Computed values

| formula | space group | method | average Bader volume per V atom [Å³] | average Bader volume per O atom [Å³] | average Bader volume per F atom [Å³] |
|---|---|---|---|---|---|
| V2OF7 | Cm | r2SCAN+U+rVV10 | 7.2 | 16.6 | 15.4 |